When 2H-NbS₂ (space group P6₃/mmc) is calculated with LDA, the N(E) within ~0.2 eV of E_F is 0.855 states/eV per atom.